## Ir2Co2PbGeO12 (space group No. 157)
r²SCAN results
remark: doubtful
net magnetic moment μ: 0.2 μB per atom

## Ru2NiCuAl4 (space group No. 8), Fe incorporated on the Ni sublattice, 1 in 4
HSE results
remark: doubtful: it includes the strain energy of another functional's geometry
ΔE_sub: 1.9 eV

## Mg6MnGa2, (10-10)-oriented film, about 14 Å thick (on the ordered crystal's own axes), with Al for the outermost Ga
PBEsol+DMFT results
highest long-lived on-site d-electron moment in the paramagnetic (PM) phase: 3.178 Bohr magnetons
maximum instantaneous local moment of a d shell: 3.329 Bohr magnetons

## MgCd3Se4 (space group P-43m)
vdW-DF3-opt1 results
remark: doubtful: it includes the strain energy of another functional's geometry
CdSe–MgSe mixing energy (F-43m endmembers as reference): 1.496 meV per atom

## GaAlN2, (010)-oriented film, about 8 Å thick
GGA-PBEsol results
a-axis length: 2.927 Å
lattice parameter b: 5.861 Å
nearest-neighbor distance averaged over all atoms: 2.036 Å
thickness d from the bottommost to the topmost atom: 6.283 Å

## Cd5S3Se2 (space group No. 44), (100) slab, 8.4 Å film
r²SCAN+D4 results
calculated energy gap: 2.0 eV

## Fe2Ni (space group No. 62)
r²SCAN results
electronic density of states near the Fermi level (within about 0.4 eV): 0.725 states/eV per atom
spin polarization near the Fermi level: -63.32 %
largest single-site spin moment (m_max): 2.871 Bohr magnetons

## CaGa2O4 (space group No. 227), neutral Ga-site vacancy, 28-atom cell, from the pure elements
HSE results
remark: doubtful: it includes the strain energy of another functional's geometry
defect formation energy: 9.8 eV

## AgZn5 (space group No. 189), neutral interstitial B, 36-atom cell, Zn-rich
r²SCAN results
remark: doubtful
defect formation energy: 2.9 eV

## VPd7 (space group No. 139)
GGA-PBEsol results
volume per atom: 14 Å³/atom

## MnAgAl2 (space group No. 123), (110) slab, 9.8 Å film
LDA results
WF: 4.8 eV

## Al3In5O12 (space group No. 44)
r²SCAN+D3(BJ) results
remark: doubtful: it includes the strain energy of another functional's geometry
formation energy from the elements: -2.2 eV/atom